Formula, Space group, Functional, Mean atomic volume [Å3/atom]
Mo3W10TiS, P4/nmm, r2SCAN, 16
Al2Zr3LiN, Fd-3m, r2SCAN, 17
PdLaNH2, P4/mmm, r2SCAN, 12
Ru3Co3Y2B4, P6/mmm, r2SCAN, 12
SnZnO2, Pnnm, r2SCAN, 18
Co2SeS3, P212121, r2SCAN, 15
CdSnO4H2, C2/m, r2SCAN, 11
SiI2, Pnma, r²SCAN+rVV10, 37
Ge6O14Te, P21, r²SCAN+rVV10, 10
Be3Zr2O7, P-421m, r2SCAN, 9
Cs3Mo2O8, C2/c, r²SCAN+U, 22
ScCa2O3, I4/mmm, r2SCAN, 13